Task: estimate the r²SCAN result for the monoclinic CuMgSe2O8 (001) surface (P2_1/c) (terminated by O over O, Se, O and O, from the bulk band edges).
Answer: electron affinity 7.9 eV

Task: estimate the r²SCAN+rVV10 result for trigonal InBi4Te7 (P-3m1).
Answer: Fermi-level DOS including spin-orbit effects 0.41 per eV per atom

Task: estimate the HSE result for the Fe_Ga–As_N complex in wurtzite GaN (remark: shallow levels aren't counted).
Answer: upper limit of the stable charge-state range 2 e and lowest charge at which the defect is stable -1 e

Task: estimate the r²SCAN+rVV10 result for V_Se[0] in hexagonal Na2Se2 (P6_3/mmc) (Se-rich growth conditions).
Answer: formation energy 0.8 eV

Q: What does PBE0 give for the V_N–Ge_Al complex in wurtzite AlN?
A: The pair binding energy (positive if bound) for Ge_Al[+] + V_N[2+] → (Ge_Al-V_N)[3+] is -0.92 eV, the pair binding energy (positive if bound) for Ge_Al[+] + V_N[+] → (Ge_Al-V_N)[2+] is -0.01 eV, the pair binding energy (positive if bound) for Ge_Al[+] + V_N[0] → (Ge_Al-V_N)[+] is 1.23 eV, the pair binding energy (positive if bound) for Ge_Al[+] + V_N[-] → (Ge_Al-V_N)[0] is 2.61 eV and the pair binding energy (positive if bound) for Ge_Al[-] + V_N[-] → (Ge_Al-V_N)[2-] is 2.70 eV.

Q: What does r²SCAN+rVV10 give for the tetragonal RhSr2N (001) surface (P4/mmm) (terminated by half a plane of Rh over Sr2N)?
A: The work function Φ is 3.0 eV.

Task: estimate the r²SCAN result for the (011) surface of CuAlSeS (I212121) (ending in Cu over S, from the bulk band edges).
Answer: IP 5.3 eV

Task: estimate the r²SCAN+rVV10 result for trigonal PuLi2I6 (P-31m).
Answer: single-layer electron affinity 6.09 eV, vertical distance between the top and bottom atoms of a layer 3.45 Å, stacking period per layer in the parent crystal 6.87 Å and closest atomic contact between neighboring layers 4.22 Å

Q: What does r²SCAN give for the Nb_Sn–N_O complex in tetragonal rutile SnO2?
A: The minimum energy found with respect to the nearest pair for charge 0 and defect–defect distance 3.61 Å is 0.58 eV, the minimum energy found with respect to the nearest pair for charge 0 and defect–defect distance 3.81 Å is 0.46 eV, the minimum energy found with respect to the nearest pair for charge 0 and defect–defect distance 4.26 Å is 0.60 eV, the minimum energy found with respect to the nearest pair for charge 0 and defect–defect distance 4.67 Å is 0.53 eV and the minimum energy found with respect to the nearest pair for charge 0 and defect–defect distance 4.83 Å is 0.60 eV.

Q: What does r²SCAN give for a substitutionally disordered alloy of BaZr0.095Ti0.905O3 (Pm-3m) (remark: The cell didn't keep the structure that is given, since the atoms of one kind of site moved 0.13 Å together, so its values are those of a distorted form)?
A: The ΔH_mix is -6.3 meV/atom, the regular-solution interaction parameter is -0.368 eV per shared site, the calculated density is 5.97 g/cc and the volume expansion relative to Vegard's rule is 2.0 %.

Q: What does r²SCAN with HSE06 band edges give for P_S in orthorhombic AuKS5 (Ibam) (Wyckoff 16k, (x, y, z) = (0.21, 0.18, 0.11), lowest defect E_f over the allowed chemical potential range)?
A: The formation energy at the VBM for charge state +1 is 1.48 eV, the formation energy at the VBM for charge state 0 is 2.30 eV and the formation energy at the VBM for charge state -1 is 3.87 eV.

Q: What does r²SCAN with HSE06 band edges give for monoclinic Ba2CaB2O6 (C2/m) (remark: only lower bounds)?
A: The p-type pinning level above the valence band edge is 0.32 eV and the n-type doping limit below the CBM is 0.58 eV.

Q: What does r²SCAN give for the cubic Rh4LaBa (111) surface (F-43m) (terminated by Ba over 3 Rh and, on the other side, terminated by Rh over La)?
A: The mean surface energy γ is 1.20 J/m² and the isotropic part of the mean tensile surface stress is 3.3 N/m.

Q: What does r²SCAN give for Se migration by the vacancy mechanism in SiC (P63mc) (4H, on Si's site, paired with a vacancy of Si, charge +1, unpaired electrons: 1)?
A: The (0 0 1) in-plane migration barrier is 6.00 eV and the highest transition state energy for dopant hopping is 5.65 eV.

Task: estimate the HSE result for the (101) surface of Cu2CdGeSe2S2 (C2) (ending in CuS over CdGeSe2, from the bulk band edges).
Answer: IP 5.8 eV

Task: estimate the r²SCAN with HSE06 band edges result for V_Mg in olivine Mg2GeO4 (Wyckoff position 4a at (0, 0, 0), chemical potentials most favourable to the defect).
Answer: formation energy for EF in the middle of the band gap 2.83 eV